Computed values

r2SCAN+rVV10 run on monoclinic (P21/c) HfO2 with Si on 6.25% of the cation sites, clamped to the polar phase's (111) plane at -2% biaxial strain, in its own lowest orientation, one quasi-random Hf30Si2O64 cell (remark: the monoclinic phase is strongly distorted) finished: mean Born effective charge of Si = 4.12 e, mean Born effective charge of Hf = 5.15 e, mean Born effective charge of O = -2.54 e